Computed values

- bare Cu(111) surface, ordered monolayer of the alcohol C4H10O (R-OH → RO* + ½ H2, R = butyl): r2SCAN+rVV10 on rev-vdW-DF2 geometries (remark: this kind of calculation missed its lab check) coverage Γ of lowest E per molecule (tested at 3.64, 4.55 and 5.21) 3.64 molecules/nm²
- bare (001)-oriented monoclinic HfO2 surface, ordered monolayer of the carboxylic acid C11H5F17O2 (R-COOH → RCOO* + H*, R = 1H,1H,2H,2H-perfluorodecyl, H* on a surface anion): r2SCAN+rVV10 on rev-vdW-DF2 geometries (remark: this kind of calculation missed its lab check; at one density or more, includes a rearrangement of the surface) coverage Γ of lowest E per molecule (tested at 1.9, 2.53 and 3.79) 1.90 molecules/nm²
- bare (0001) surface of α-Al2O3, ordered monolayer of the sulfonic acid C18H38O3S (R-SO3H → RSO3* + H*, R = octadecyl, H* on a surface anion): r2SCAN+rVV10 on rev-vdW-DF2 geometries (remark: this kind of calculation missed its lab check) coverage Γ of lowest E per molecule (tested at 2.56, 3.41 and 5.11) 3.41 molecules/nm²